Computed values

formula  symmetry  system  theory  remark  substitutional energy [eV]
hexagonal Ca2PtGe3  P6/mmm  sodium-for-calcium substitution (Na_{Ca}) (next to 8 Ge and 4 Pt), 1 in every 8 substituted  r2SCAN+SOC  doubtful: it includes the strain energy of another functional's geometry  1.67
rhombohedral InGaAl2O6  R-3  titanium-for-indium substitution (Ti_{In}), 1 in every 4 substituted  LDA  doubtful: it includes the strain energy of another functional's geometry  -3.19
tetragonal HfGaAl2  I4/mmm  silicon-for-aluminum substitution (Si_{Al}), 1 in every 18 substituted  PET-OMAD-S (machine-learned potential)  -  -0.19
L12 TiPt3  Pm-3m  Si substituting for Pt, 1 in 24  OFR2  doubtful: it includes the strain energy of another functional's geometry  1.67